{"compound": "(100) germanium with a 2×1 dimer reconstruction and every dimer atom singly Br-terminated", "system": "etch step (*Ge)2(*GeBr)GeBr + H(g) → (*Ge)(*GeBr)GeHBr + *Ge• (H• breaking the Ge-Ge back bond), simulation box with 1.28 nm² in-plane area", "method": "RPBE//r²SCAN+rVV10", "remark": "not checked against measurements", "initial-state adsorption energy Ead (negative for binding) [eV]": 0.09, "energy of reaction (infinitely separated reactants to product) [eV]": -0.69}
{"compound": "β-Si3N4(0001) with NH2 at 6.0 × 10¹⁴ cm⁻² and NH at 6.0 × 10¹⁴ cm⁻²", "system": "reaction N-H* + GeF4 → N-GeF3* + HF (first ligand exchange), simulation box cross-sectional area: 1.50 nm2", "method": "HSE06-D3(BJ)//r²SCAN+rVV10 with a ωB97M-V cluster correction", "remark": "not checked against measurements", "reactant Ead (negative for exothermic adsorption) [eV]": -1.43, "overall reaction energy ΔE (isolated reactants → isolated products) [eV]": -0.46, "ΔE_rxn from separated reactants to products still adsorbed on the surface [eV]": -0.62, "gaseous product desorption energy [eV]": 0.17}
{"compound": "hydroxylated α-Al2O3(0001), with 15.3 bridging OH per nm²", "system": "reaction O-ZrCl3* + H2O → O-ZrCl2(OH)* + HCl (co-reactant's ligand exchange; following O-H* + ZrCl4 → O-ZrCl3* + HCl; the grafted Zr is bonded to one O and two OH of the surface), 1.37 nm² cell", "method": "RPBE//r²SCAN+rVV10", "remark": "not checked against measurements", "reactant Ead (negative for exothermic adsorption) [eV]": -0.33, "overall reaction energy ΔE (isolated reactants → isolated products) [eV]": 0.31, "ΔE_rxn from separated reactants to products still adsorbed on the surface [eV]": 0.14, "gaseous product desorption energy [eV]": 0.17}
{"compound": "clean InAs(001) with the β2(2×4) reconstruction", "system": "reaction H2O(g) → OH* + H* (dissociative adsorption) at the two atoms of one dimer (bare As and bare As), dimer in the top layer, surface cell of 2.96 nm²", "method": "rev-vdW-DF2//r²SCAN+rVV10", "remark": "not checked against measurements; the adsorbed state is at another site", "pre-reaction adsorption energy, negative when bound [eV]": -0.62}
{"compound": "a-SiO2 surface, F surface density 4.1 nm⁻²", "system": "ligand transfer F* + AlCl3 → Cl* + AlFCl2, which hands Cl to a top Si atom (originally bonded to 3 O and 1 F), periodic surface cell, 1.45 nm² in area", "method": "RPBE//r²SCAN+rVV10", "remark": "not checked against measurements; one patch of a glass that a learned potential made; the surface is metastable, as it has a lower form", "binding energy of the reactant on the surface before reaction (negative if bound) [eV]": 0.03, "overall reaction energy, separated reactants to separated products [eV]": 0.30, "reaction energy to the adsorbed products, referenced to the separated reactants, excluding desorption [eV]": 0.26, "E_des of the gaseous product [eV]": 0.05}
{"compound": "bare monoclinic HfO2(-111)", "system": "reaction MoF6 → MoF5* + F* (dissociative adsorption), 1.31 nm² cell", "method": "ωB97M-V//r²SCAN+rVV10", "remark": "not checked against measurements", "pre-reaction adsorption energy, negative when bound [eV]": -2.76}
{"compound": "α-AlF3(01-12) at its fivefold site", "system": "ligand transfer F* + HBr → Br* + HF, which hands Br to a top Al atom (originally bonded to 5 F), 1.92 nm² cell", "method": "RPBE//r²SCAN+rVV10", "remark": "not checked against measurements", "binding energy of the reactant on the surface before reaction (negative if bound) [eV]": -0.26}
{"compound": "hydroxylated β-Ga2O3(010), with 5.8 terminal OH and 5.8 bridging OH per nm²", "system": "reaction O-SnCl3* + H2O → O-SnCl2(OH)* + HCl (co-reactant's ligand exchange; following O-H* + SnCl4 → O-SnCl3* + HCl; the grafted Sn is bonded to one O and two OH of the surface), 1.37 nm² cell", "method": "rev-vdW-DF2//r²SCAN+rVV10", "remark": "not checked against measurements", "pre-reaction adsorption energy, negative when bound [eV]": -0.70, "reaction energy ΔE, separated reactants → separated products [eV]": 0.54, "reaction energy for the lowest-energy site found, between separated reactants and separated products [eV]": 0.35}
{"compound": "Si(111) with one Cl on each top Si atom", "system": "etch step (*Si)2SiCl2 + Cl2(g) → (*Si)SiCl3 + *SiCl (Cl2 breaking the Si-Si back bond; once the site has reacted with 1 Cl2), periodic surface cell, 1.15 nm² in area", "method": "RPBE//r²SCAN+rVV10", "remark": "not checked against measurements; an adsorbed atom starts beneath the surface; includes the strain of a crowded layer", "binding energy of the reactant on the surface before reaction (negative if bound) [eV]": 0.09}